[r2SCAN+rVV10] Cu2NiTe3 (P21/m): N(EF) = 0.65 per eV per atom
[r2SCAN] Pd9Zr2Y (P4/mmm): N(EF) = 0.11 per eV per atom
[r2SCAN] AuPd4Y5 (P4/mmm): N(EF) = 0.58 per eV per atom
[r2SCAN+rVV10] CrNbSe4 (P2/m): N(EF) = 0.14 per eV per atom
[r2SCAN] BaFeN3 (C2/m): N(EF) = 0.19 per eV per atom
[r2SCAN+rVV10] Ba5BiAt5 (C2/m): N(EF) = 0.47 per eV per atom
[r2SCAN] BaRh4O8 (R-3m): N(EF) = 0.33 per eV per atom
[r2SCAN] NbHf2N3 (C2/m): N(EF) = 0.33 per eV per atom
[r2SCAN] Pr5Ga3 (P4/ncc): N(EF) = 0.75 per eV per atom
[r2SCAN] Pt2Rh2Mo (C2/m): N(EF) = 1.08 per eV per atom
[r2SCAN] Zr6IrAs2 (P-62m): N(EF) = 0.78 per eV per atom
[r2SCAN] AuCu3Y4 (Pmm2): N(EF) = 0.81 per eV per atom